crystal  space group  method  result
NdEuCuS3  Pnma, No. 62  r2SCAN  total magnetization excluding the 4f moments of neodymium 0.00 μB per formula unit
Ce3Nd5N8  R-3m, No. 166  r2SCAN  total magnetization excluding the 4f moments of neodymium 0.00 μB per formula unit
Cs2CeNdS4  P-3m1  r2SCAN+rVV10  total magnetization excluding the 4f moments of neodymium 1 μB per formula unit; magnetization excluding the Nd 4f moments 0.047 T
Rb3CeNd2Se6  C2/m, No. 12  r2SCAN+rVV10  total magnetization excluding the 4f moments of neodymium 1 μB per formula unit; magnetization excluding the Nd 4f moments 0.030 T
Cs3CeNd2S6  C2/m, No. 12  r2SCAN+rVV10  total magnetization excluding the 4f moments of neodymium 1 μB per formula unit; magnetization excluding the Nd 4f moments 0.031 T
Cs2NdGdS4  P-3m1, No. 164  r2SCAN+rVV10  total magnetization excluding the 4f moments of neodymium 0.00 μB per formula unit